At the PBE0-D3(BJ) on r2SCAN+rVV10 geometries level, the reaction Si-H + HF → Si-F + H2 of one molecule with one Si-H bond in hydrogenated amorphous silicon nitride (SiN:H) with 20% H (modelled as Si44N62H26) (at one 1.49 Å bond picked as typical, with the attacked Si bonded to 1 H and 3 N, and the leaving H to 1 Si) (remark: the glass is a bond-switching model) shows a calculated gap of the cell at Γ (before the molecule comes) of 5.20 eV, a calculated gap of the cell at Γ (with the molecule beside it, before it reacts) of 5.15 eV, a calculated gap of the cell at Γ (at the transition state) of 5.03 eV and a calculated gap of the cell at Γ (in the product) of 5.19 eV. At the r2SCAN level, substitutional Cl at the O site in a-InGaZnO with In:Ga:Zn = 1:1:2 (on a fourfold-coordinated O site with Zn (1.97, 2.07 Å) and In (2.13, 2.29 Å) neighbors in the defect-free host) (remark: a learned potential made the glass; not checked against measurements; one site in one model; in a larger cell the conduction band may take its electrons; includes a lasting rearrangement of the glass) shows a transition level below conduction band (+1/-1) of -1.44 eV. According to PBEsol, ReYB4 (Pbam) (r²SCAN geometry, c < a < b setting) has a product ρλ of resistivity and mean free path (constant mean free path, along a) of 19.3 ×10⁻¹⁶ Ω m², a product ρλ of resistivity and mean free path (constant mean free path, along b) of 37.6 ×10⁻¹⁶ Ω m², a product ρλ of resistivity and mean free path (constant mean free path, along c) of 22.9 ×10⁻¹⁶ Ω m² and a product ρλ of resistivity and mean free path (constant mean free path, from the conductivity's mean over directions) of 24.6 ×10⁻¹⁶ Ω m². According to transition-state theory on rev-vdW-DF2//r2SCAN+rVV10, MoCl5 adsorbed on a full inhibitor layer of butanethiol (bound by BuSH → C4H9S* + H*; 0.7 per nm²) on dried non-crystalline SiO2 featuring exposed, strained Si sites and free OH groups at an areal density of 1.4 nm⁻² (1.45 nm² of surface per supercell) (remark: not checked against measurements; one patch of a glass that a learned potential made; the slab has a lower form; with estimated vibrations) has a log10 of the rate constant of molecular desorption in s⁻¹ (250 °C) of 12.1. At the LAK with a full core hole on r2SCAN geometries level, an O atom (neighbours In at 2.09 Å (which has 5 O), In at 2.19 Å (6 O), In at 2.37 Å (6 O), In at 2.45 Å (6 O)) in amorphous oxide with a metal composition of In:Ga:Zn = 5:1:6 (non-defective cell, melt-quench realization 3, spectrum broadened by 1 eV, photon energies calibrated using the experimental ZnO peak) (remark: not checked against measurements; a learned potential made the glass) shows a peak cross-section of the O K-edge absorption (1st of 2 peaks) of 0.99 Mb and a peak cross-section of the O K-edge absorption (2nd of 2 peaks) of 0.81 Mb. According to r2SCAN+SOC + Boltzmann transport with a constant mean free path, Ru2LaSi2 (I4/mmm) (geometry optimized at the r²SCAN level) (remark: the same calculation in r2SCAN missed its lab check; so anisotropic that a polycrystal's value can lie far from the mean) has an ordinary weak-field Hall coefficient at 295 K (negative if electron-like) (field along a) of 2.60 ×10⁻¹⁰ m³/C, an ordinary weak-field Hall coefficient at 295 K (negative if electron-like) (field along c) of 3.60 ×10⁻¹⁰ m³/C and an ordinary weak-field Hall coefficient at 295 K (negative if electron-like) (averaged over directions) of 2.93 ×10⁻¹⁰ m³/C. At the r2SCAN+rVV10 with PBEsol's Born charges and ε∞ level, anatase-type TiO2 with Ti-site co-doping by 1 Y and 1 Ta per 16 formula units (lowest-energy configuration found, relaxed to zero stress, space group P1, parent anatase axes with a ≤ b, single domain at 0 K and constant strain) (remark: this method missed its lab check; seems to include a switch that may be irreversible; the cell is polar, so this may be a frozen ferroelectric's response) shows a permittivity between fields of ±1 MV/cm (along b) of 79.8, a polarization induced by 1 MV/cm (along b, in the stiffer sense) of 4.86 μC/cm², an energy density stored at 1 MV/cm (along b, in the stiffer sense) of 2.39 J/cm³, a polarization induced by 1 MV/cm (along b, in the softer sense) of 9.09 μC/cm² and an energy density stored at 1 MV/cm (along b, in the softer sense) of 2.79 J/cm³. At the PBEsol + Boltzmann transport with a constant mean free path level, Cu4Nb5Si4 (I4/m) (geometry optimized at the r²SCAN level) (remark: the same calculation in r2SCAN missed its lab check) shows an apparent carrier density from the size of the mean Hall coefficient at 295 K of 3.02 ×10²² cm⁻³ and a Hall mobility at 295 K per nm of mean free path of 0.748 cm²/(V s). According to PBEsol, InCuPt2 (P4/mmm) (remark: not checked against measurements) has a ballistic conductance per area (across the (001) plane) of 0.567 ×10¹⁵ S/m², a ballistic conductance per area (across the (100) plane) of 0.431 ×10¹⁵ S/m², a ballistic conductance per area (across the (110) plane) of 0.429 ×10¹⁵ S/m², a ballistic conductance per area (across the (101) plane) of 0.525 ×10¹⁵ S/m², a ballistic conductance per area (across the (111) plane) of 0.499 ×10¹⁵ S/m² and a ballistic conductance per area (mean over all planes) of 0.488 ×10¹⁵ S/m². According to DD-RSH-CAM, interstitial tantalum (Ta_i) in α-GeSe (remark: this charge state isn't settled) has a distance from the Ta atom to its nearest neighbour, Se (charge +4) of 2.53 Å, a distance from the Ta atom to its nearest neighbour, Se (charge +3) of 2.37 Å, a distance from the Ta atom to its nearest neighbour, Se (charge +2) of 2.44 Å, a distance from the Ta atom to its nearest neighbour, Se (charge +1) of 2.46 Å and a distance from the Ta atom to its nearest neighbour, Se (charge -1) of 2.48 Å. According to LAK + Boltzmann transport with a constant mean free path, Cu4Zr3Si4 (Immm) (crystal structure from r²SCAN, cell edges a, b, c in order of increasing length) (remark: the same calculation in r2SCAN missed its lab check) has an ordinary weak-field Hall coefficient at 295 K (negative if electron-like) (field along a) of -1.52 ×10⁻¹⁰ m³/C, an ordinary weak-field Hall coefficient at 295 K (negative if electron-like) (field along b) of 3.04 ×10⁻¹⁰ m³/C, an ordinary weak-field Hall coefficient at 295 K (negative if electron-like) (field along c) of 6.09 ×10⁻¹⁰ m³/C and an ordinary weak-field Hall coefficient at 295 K (negative if electron-like) (averaged over directions) of 2.54 ×10⁻¹⁰ m³/C. At the HSE06 on r2SCAN geometries level, an O atom (bonded to 3 In and 1 Ga at 1.88 to 2.42 Å) in amorphous oxide with a metal composition of In:Ga:Zn = 3:1:2 (non-defective cell, melt-quench realization 6) (remark: such values missed their lab check; a learned potential made the glass) shows a quadrupole coupling C_Q of ¹⁷O of 2.89 MHz. At the PBE0-D3(BJ)//ωB97X-D3(BJ) level, gaseous SeBr2 (name: selenium dibromide) (remark: not checked against measurements) shows a vertical ionization energy of 8.89 eV, an adiabatic ionization energy of 8.82 eV, a vertical electron affinity of 1.18 eV, an adiabatic electron affinity of 2.54 eV and an anion vertical detachment energy of 3.53 eV. According to r2SCAN + Boltzmann transport with electron-phonon scattering, Heusler InCu2Lu (remark: this method missed its lab check) has a phonon-limited resistivity at 295 K of 14.0 μΩ cm and an electron mean free path at 295 K, as ρλ over the phonon-limited resistivity of 9.81 nm. At the BEEF-vdW on rev-vdW-DF2 geometries level, an ordered monolayer of the thiol C11H25NS (R-SH → RS* + ½ H2, R = 11-aminoundecyl) on clean gold (111) surface (grafting density 4.58 molecules/nm², 1 per simulation cell) (remark: this kind of calculation missed its lab check; without the metal adatoms that real thiolates bind; such changes were mostly too negative; without the herringbone reconstruction) shows a change in work function on coating of -1.72 eV. According to HSE06 on r2SCAN geometries, C2/m β-Ga2O3 with 2.5% Sn substitution on the Ga sublattice (9.5×10²⁰ dopants/cm³) (neutral dopants periodically arranged on sites with 6-fold oxygen coordination, undoped lattice constants from r2SCAN, SOC omitted) (remark: this method missed its lab check) has an optical effective mass along a (undoped host with as many electrons in rigid bands) of 0.424 m_e, an optical effective mass along b (undoped host with as many electrons in rigid bands) of 0.410 m_e and an optical effective mass normal to a and b (undoped host with as many electrons in rigid bands) of 0.405 m_e. According to r2SCAN+rVV10, the reaction SiH3CH3(g) → SiH2CH3* + H* (dissociative adsorption; SiH2CH3 goes to the C atom and H to the Si atom) at an atom of a step's edge and the lower terrace's nearest (bare Si and bare C) on stepped (000-1) surface of 4H-SiC (bilayer step height), all other surface sites capped by H (slab model with a 2.62 nm² lateral cell) (remark: the saddle may be that of another motion) has a Bader charge of the reacting C atom at the transition state of -2.79 e and a Bader charge of the reacting H atom at the transition state of -0.76 e. According to r2SCAN, an In atom (bonded to 6 O; to 5 O without the defect; 2.68 Å from the defect) at interstitial H (charge -1; as a hydroxyl; nearest metals Zn at 2.5 Å, In at 2.6 Å, In at 2.7 Å, In at 3.4 Å and In at 3.6 Å) in amorphous oxide with a metal composition of In:Ga:Zn = 10:1:1 (remark: such values missed their lab check, which had only other elements; a learned potential made the glass; it may ionize in a larger cell; metals trap two of the electrons, and in HSE06 such forms are almost never as stable as charge +1; includes a lasting rearrangement of the glass) has a quadrupole coupling C_Q of ¹¹⁵In of -296 MHz and a field-gradient asymmetry η of 0.40. According to HSE06 on r2SCAN geometries, an O atom (bonded to 1 Ga and 3 Zn; 3.00 Å from the defect) at an O vacancy holding one H (charge +1; as H on metal; the missing O was bonded to 2 In and 2 Zn; nearest metals Zn at 2.0 Å, Zn at 2.0 Å, In at 2.1 Å, Zn at 3.2 Å and Ga at 3.3 Å) in InGaZnO4 quenched into the amorphous state at 270 K ps⁻¹ (remark: such values missed their lab check; a learned potential made the glass; includes a lasting rearrangement of the glass) has a quadrupole coupling C_Q of ¹⁷O of -3.60 MHz. At the rev-vdW-DF2 level, CHCHCHC adsorbed on Ir(111) shows a net Bader charge on the adsorbate of -0.54 e, a work function change on adsorption (one adsorbate per 1.03 nm²) of -0.65 eV and a highest harmonic wavenumber of the adsorbate of 3016 cm-1. At the r2SCAN+rVV10 level, the etch step F(g) → F (on the site's own Ge), with the surface's Si-Si and Ge-F parted (the first reaction of F• near the Ge-Si back bond of (*Si)GeF3; once the site has reacted with 2 F2; Ge in place of the reacting Si atom) on (2×1) Si(100) with F on every dimer atom, one each (periodic surface cell, 1.18 nm² in area) (remark: this method missed its lab check on barriers; another bond may react more easily; no saddle was found; semilocal DFT tends to lower or remove radicals' barriers) shows an activation barrier (from the start of the path) of 0.00 eV. According to DD-PBE0 + transition-state theory with r2SCAN prefactors, interstitial H in amorphous Ga-Zn oxide (Ga:Zn = 1:5) (remark: a learned potential made the glass; the activation energy is too high, to judge by measurements) has a standard deviation over samples of the activation energy of the defect's diffusivity (charge +1, 100 to 400 °C) of 0.17 eV. According to r2SCAN, interstitial Li at the (0001) extrinsic stacking fault in GaN (P63mc) (net charge +1 e) has a Bader charge of Li (on the lowest site in or beside the fault) of 0.84 e, a distance from Li to its nearest atom (on the lowest site in or beside the fault) of 1.908 Å, a Bader charge of Li (far from the fault) of 0.85 e and a distance from Li to its nearest atom (far from the fault) of 1.942 Å. At the LAK on r2SCAN geometries level, an O atom (bonded to 1 Ga and 2 Zn; to 1 Ga and 3 Zn without the defect; 3.32 Å from the defect) at an O vacancy holding one H (charge +1; as H on metal; the missing O was bonded to 1 In and 3 Zn; nearest metals Zn at 1.9 Å, Zn at 1.9 Å, Zn at 1.9 Å, In at 2.4 Å and Zn at 3.4 Å) in amorphous oxide with a metal composition of In:Ga:Zn = 1:1:4 (remark: such values missed their lab check; a learned potential made the glass) shows a quadrupole coupling C_Q of ¹⁷O of -2.83 MHz.